trigonal BeBaPH in #156; r²SCAN; formation energy per atom -0.81 eV/atom
rhombohedral InKH in #166; r2SCAN+rVV10; mean K Bader volume 23.4 Å^3; mean In Bader volume 33.8 Å^3; mean H Bader volume 16.2 Å^3